formula  system  theory  remark  energy barrier measured from the adsorbed state [eV]  relative energy of the transition state (zero = separated reactants) [eV]  reverse reaction barrier relative to the adsorbed product state [eV]  overall activation energy, largest rise from any state to a later one, with desorption included [eV]
α-cristobalite SiO2(101) terminated by 4.9 non-geminal single silanol groups per nm²  reaction O-Mn(C5H5)* + NH3 → O-Mn(NH2)* + CpH (co-reactant's ligand exchange; following O-H* + MnCp2 → O-Mn(C5H5)* + CpH; the grafted Mn is bonded to one O and one OH of the surface), 1.63 nm² slab cell  ωB97M-V//r2SCAN+rVV10  r2SCAN+rVV10 missed its lab check on barriers; the reference surface isn't in its lowest form  1.59  0.56  0.63  1.62